| formula | case | functional | remark | result |
|---|---|---|---|---|
| amorphous Al2O3 on amorphous InGaZnO4 | O atom (bonded to 1 Zn at 1.93 Å, 2 Ga at 1.99 to 2.10 Å and 1 In at 2.14 Å; 2.4 Å from the defect's centre; 3.9 Å into the amorphous InGaZnO4 from the interface) at an O vacancy (charge 0; 3.9 Å into the amorphous InGaZnO4 from the interface) in a stack | r2SCAN ΔSCF on HSE06 geometries | atoms' shifts narrowly missed their lab check; one small model of the interface; includes a wider rearrangement of the stack | XPS binding-energy shift of O 1s from the same atom's defect-free value -0.27 eV |
| a-In-Zn-O (cation ratio In:Zn = 1:1) | O atom (of a hydroxyl; neighbours Zn at 2.05 Å (which has 5 O), Zn at 2.05 Å (4 O); H at 0.974 Å; 0.97 Å from the defect) at interstitial H (charge -1; as a hydroxyl; nearest metals Zn at 2.5 Å, Zn at 2.7 Å, In at 2.8 Å, In at 2.8 Å and In at 3.0 Å) | HSE06 ΔSCF on r2SCAN geometries | a learned potential made the glass; it may ionize in a larger cell; metals trap two of the electrons, and in HSE06 such forms are almost never as stable as charge +1; without the cell's charged background, about 0.2 eV higher per unit of positive charge | ΔEB(O 1s) with respect to the pristine-film O average 0.09 eV |